F/a-Al2O3 at 7.2 F atoms nm⁻², surface Al atom (bonded to F and 4 O, and to Cl of the adsorbate; 1.8 Å below the adsorbate-free surface's top heavy atom) beside intact adsorbed SiH2Cl2, adsorbed at an areal density of 0.90/nm² | PBEsol ΔSCF on r²SCAN+rVV10 geometries (remark: its lab check passed, but had no case like this; one small patch, and a learned potential made the glass; the surface is metastable, as it has a lower form; its calibration, in a metal, may not carry over) | Al 2p3/2 binding energy (referenced to the vacuum level of the adsorbate-free surface, calibrated to one measured line): 81.56 eV